DFT results

Calculations on Al1 In1 N4 Sc2 [Cmmm, #65] with r2SCAN yield a theoretical bandgap energy of 1.37 eV.
Calculations on Hf1 Ir1 O8 Ru2 [Pmmm, #47] (under biaxial strain of +4.5% in the (100) plane) with r2SCAN yield a theoretical bandgap energy of 0.00 eV.
With PBEsol, we obtain for Al1 In1 N1 Sb1 [P-4m2, #115] a theoretical bandgap energy of 0.00 eV.
Calculations on Mn1 N1 Nb1 [I41md, #109] with WC yield a theoretical bandgap energy of 0.00 eV.
With PBE, we obtain for Ba3ZrTi2O9 [Pmm2] (+2.25% shear strain between [010] and [100]) (remark: doubtful: the cell may not be fully relaxed) a theoretical bandgap energy of 2.13 eV.
Calculations on Ba2 Cu1 Hg1 O4 [P4/mmm, #123] (under biaxial strain of -1.5% in the (001) plane) with BLYP yield a theoretical bandgap energy of 0.00 eV.
With LDA (VWN), we obtain for Al3 Ir1 Nb1 Ru4 Ti1 [Amm2, #38] a theoretical bandgap energy of 0.00 eV.
Calculations on Ag5 Ba2 La1 S6 [C2/m, #12] (under biaxial strain of +2.4% in the (001) plane, other dimensions fixed) with HSE06@PBE yield a theoretical bandgap energy of 2.53 eV.